First-principles data

Compound & Symmetry & System & Method & Result \\
\hline
MoReTaP₃ & Cm & - & DFT-PBEsol & DOS near EF (about ±0.2 eV) 0.407 states/eV per atom; VRH shear modulus G 134.4 GPa; VRH Young's modulus 339.8 GPa; Drude plasma energy ħω_p averaged over directions 4.385 eV; ρ × λ (directional average) 13.53 10⁻¹⁶ Ω m²; Poisson's ratio (Voigt–Reuss–Hill average) 0.264 \\
InY₂CaS & P4/mmm & - & DFT-r2SCAN & DOS near EF (about ±0.2 eV) 0.432 states/eV per atom; VRH shear modulus G 37.94 GPa; VRH Young's modulus 93.66 GPa; elastic stiffness coefficient c11 158.9 GPa; elastic stiffness coefficient c12 18.01 GPa; elastic stiffness coefficient c13 11.85 GPa \\
PbPtSbO₆ & P312 & - & DFT-r2SCAN & DOS near EF (about ±0.2 eV) 0.326 states/eV per atom \\
AlCu₅ & F4̄3m & - & MS-B86bl & DOS near EF (about ±0.2 eV) 0.442 states/eV per atom \\
Pt₃Mg₂Ca & P4/mmm & lattice parameters set to CaMg₂Au₃ values & rMS-RPBEl & DOS near EF (about ±0.2 eV) 0.431 states/eV per atom \\
Ti4GaSi & I422 & - & WC & DOS near EF (about ±0.2 eV) 0.903 states/eV per atom \\
RuV₅Si₂ & P4̄m2 & - & WC & DOS near EF (about ±0.2 eV) 0.516 states/eV per atom \\
NiCu₃ & P6₃/mmc & lattice parameters set to Cu₃Al values & MS-B86bl & DOS near EF (about ±0.2 eV) 0.532 states/eV per atom \\
SrRhAl6 & P4/mmm & - & MS-PBEl & DOS near EF (about ±0.2 eV) 0.341 states/eV per atom \\
BaPd2Sn & R-3m & on the lattice of BaRh2Sn & PBEsol+SOC & DOS near EF (about ±0.2 eV) 0.602 states/eV per atom \\
D019 YAl3 & P63/mmc & - & DFT-PBEsol & DOS near EF (about ±0.2 eV) 0.378 states/eV per atom \\
NbZrSiC & P6₃mc & lattice parameters set to ZrNbAlC values & DFT (LDA) & DOS near EF (about ±0.2 eV) 0.407 states/eV per atom \\